DFT results

Calculations on BaSrZr2O6 in Cmmm with r2SCAN meta-GGA (remark: doubtful: it includes the strain energy of another functional's geometry) yield an energy relative to the Amm2 structure of -3.32 meV/atom.

Calculations on Sr2ZrHfO6 in I4/m with DFT (PBE) (remark: doubtful: it includes the strain energy of another functional's geometry) yield an energy relative to the Amm2 structure of -32.75 meV/atom.

Calculations on KAlZr2O6 in Amm2 (started as Cm) with MACE-MPA-0 (machine-learned potential) yield an energy relative to the Amm2 structure of 0.00 meV/atom.

With DFT-LDA, we obtain for NbTaK2O6 in Fm-3m (remark: doubtful: it includes the strain energy of another functional's geometry) an energy relative to the Amm2 structure of -4.54 meV/atom.

Calculations on Fe2OF3 in Cmcm with CHGNet 0.3.0 (machine-learned potential) (remark: not the ground state) yield an energy relative to the Amm2 structure of 2.46 meV/atom.

With LDA+U, we obtain for Sr2ZrTiO6 in Amm2 (started as Cm) an energy relative to the Amm2 structure of 0.00 meV/atom.

With PBE+U, we obtain for TiSnBa2O6 in P4mm an energy relative to the Amm2 structure of -3.53 meV/atom.

Calculations on PbZrSr2O6 in I4/m with DFT (PBEsol) yield an energy relative to the Amm2 structure of -67.51 meV/atom.